Calculated properties

compound, system, method, remark, Arrhenius parameter Ea of molecular desorption at 400 °C [eV], log10 of the prefactor of molecular desorption in s⁻¹ at 400 °C, log10 of the molecular desorption rate constant in s⁻¹ at 250 °C, log10 of the molecular desorption rate constant in s⁻¹ at 400 °C, log10 of the molecular desorption rate constant in s⁻¹ at 550 °C
a-SiO2 (4.1 OH/nm²), "MoO2Cl2 adsorbed on a full inhibitor layer of methanesulfonic acid (bound by MeSO3H + OH* → CH3SO3* + H2O; 3.4 per nm²), less one molecule per cell,, in-plane cell area 1.45 nm²", transition-state theory on r2SCAN+rVV10, not checked against measurements; one patch of a glass that a learned potential made; the slab has a lower form; with estimated vibrations, 0.57, 16.4, 10.9, 12.2, 12.9